When ordered Mg0.5Hg0.5S (R3m) is calculated with r2SCAN, the largest linear electro-optic coefficient is 9.81 pm/V, the maximum electro-optic figure of merit n³r is 142 pm/V and the largest n³r divided by the dielectric constant along the field is 11.5 pm/V. When Ga1 N4 Ta1 Zn2 (Pmn21) is calculated with r2SCAN, the largest linear electro-optic coefficient is 1.58 pm/V, the maximum electro-optic figure of merit n³r is 24.7 pm/V and the largest n³r divided by the dielectric constant along the field is 1.96 pm/V. When c-Na3PSe4 is calculated with r2SCAN, the largest linear electro-optic coefficient is 4.31 pm/V, the maximum electro-optic figure of merit n³r is 44.0 pm/V, the largest n³r divided by the dielectric constant along the field is 3.89 pm/V and the optical index n is 2.17. We ran r²SCAN and r²SCAN+rVV10 on GeTaF7 (P21) and found that its largest linear electro-optic coefficient is 8.06 pm/V, its maximum electro-optic figure of merit n³r is 36.0 pm/V and its largest n³r divided by the dielectric constant along the field is 2.92 pm/V.